Simulation summary

oxygen vacancy (V_O) in the vicinity of the GeO2/Ge(001) interface, layer: amorphous GeO2, distance from interface 1: 0.4 Å, bonded atoms: 2 Ge; r²SCAN (remark: one site in one model; one charge is only metastable; the same calculation in HSE06 missed its lab check); thermodynamic transition level ε(+1/0) relative to the Ge valence band maximum -0.63 eV; thermodynamic transition level ε(0/-1) relative to the Ge valence band maximum 0.64 eV; thermodynamic transition level ε(0/-2) relative to the Ge valence band maximum 0.50 eV; thermodynamic transition level ε(-1/-2) relative to the Ge valence band maximum 0.36 eV
an O vacancy near the interface of HfO2 on Ge(001), 0.4 Å into the amorphous HfO2 from interface 1, the upper (001) face of Ge against HfO2; HISS (remark: one site in one model; one charge is only metastable; includes a wider rearrangement of the stack; the carrier is trapped on other atoms nearby; the same calculation in HSE06 missed its lab check); thermodynamic transition level ε(+1/0) relative to the Ge valence band maximum -0.26 eV